Computed values

transition-state theory on r2SCAN+rVV10 predicts that the reaction [C4H10O3P]* + Ru(chd)(CO)3 → [C4H10O3P]Ru(chd)(CO)2* + CO (Ru(chd)(CO)3 = tricarbonyl(1,3-cyclohexadiene)ruthenium) at a full inhibitor layer of butylphosphonic acid (bound by BuPO3H2 → PC4H10O3* + ½ H2; 5.6 per nm²) on bare TiN(100) (1.78 nm² cell, gas at 10 Pa) (remark: not checked against measurements; from a constrained structure, not a true saddle; its electronic state is in doubt; with estimated vibrations) has a Arrhenius activation energy of the reaction from the adsorbed state (250 °C) of 7.98 eV, a log10 of the prefactor of the reaction from the adsorbed state in s⁻¹ (250 °C) of 11.3 and a log10 of the rate constant of the reaction from the adsorbed state in s⁻¹ (250 °C) of -65.6.